W4As2Se11 (P3) by r²SCAN+rVV10 -> enthalpy of formation -0.44 eV/atom
BeSnP2 (P3m1) by r2SCAN -> enthalpy of formation 0.01 eV/atom
SnTe₃O₈ (Ia-3) by r2SCAN -> enthalpy of formation -1.28 eV/atom [expt.: formation enthalpy -1613.7 kJ/mol (cubic, 296 K, Knudsen effusion mass spectrometry)]
Bi7Ga2O11 (Aem2) by r²SCAN+rVV10 -> enthalpy of formation -1.36 eV/atom
HfSeS (P3m1) by r²SCAN+D4 -> enthalpy of formation -1.68 eV/atom
BeIr₂Se₄ (Fd-3m) by r2SCAN -> enthalpy of formation -0.44 eV/atom
Be₃P₂ (P-42₁m) by r²SCAN+rVV10 -> enthalpy of formation -0.33 eV/atom
IrTe₄ (P2/m) by vdW-DF-cx -> enthalpy of formation -0.13 eV/atom
TaBeSi (P63/mmc) by r2SCAN -> enthalpy of formation -0.29 eV/atom
Ca2Th4P5 (P-3m1) by PBEsol -> enthalpy of formation -1.38 eV/atom
SbO₂ (Pbcn) by r²SCAN+rVV10 -> enthalpy of formation -1.30 eV/atom [expt.: Sb2O4 (phase not stated): formation enthalpy -907.5 kJ/mol (298 K)]
LiTaO₂ (R3m) by r2SCAN -> enthalpy of formation -2.56 eV/atom
TaP (P-6m2) by r2SCAN -> enthalpy of formation -1.02 eV/atom
Li2W4O8I3Br7 (P-1) by r²SCAN+rVV10 -> enthalpy of formation -1.51 eV/atom
Mg₁₅NiO₁₆ (P4/mmm) by r²SCAN+U -> enthalpy of formation -2.94 eV/atom
Li₅Si₂B₁₂ (C2) by r2SCAN -> enthalpy of formation -0.22 eV/atom
Hf₃S (Cmcm) by r2SCAN -> enthalpy of formation -0.79 eV/atom
SiC (P6₂22) by r²SCANh -> enthalpy of formation 0.33 eV/atom [expt.: SiC (cubic, beta, F-43m): formation enthalpy -65.3 kJ/mol (298.15 K)]
Ba₃CaMg₅Bi₆ (Cm) by r2SCAN -> enthalpy of formation -0.81 eV/atom
Ta₃W₂B₁₂ (R-3m) by r2SCAN -> enthalpy of formation -0.52 eV/atom
LiZr3TaN6 (C2) by r2SCAN -> enthalpy of formation -1.60 eV/atom
CrPd2 (Immm) by r2SCAN -> enthalpy of formation -0.16 eV/atom
MoCrP₄ (Cm) by r2SCAN -> enthalpy of formation -0.42 eV/atom
Ac₄Cd₃In₅ (P3m1) by PBEsol -> enthalpy of formation -0.48 eV/atom